## CaCdGe (space group P-62m)
DFT-r2SCAN results
ε″ (interband, 0.5 eV): 3.5
ε″ (interband, 0.75 eV): 3.9
ε″ (interband, 1 eV): 8.1
ε″ (interband, 1.25 eV): 10
ε″ (interband, 1.5 eV): 21
ε″ (interband, 2 eV): 36

## Zr3Pd2Zn7 (space group R-3m)
DFT-r2SCAN results
computed energy band gap: 0.00 eV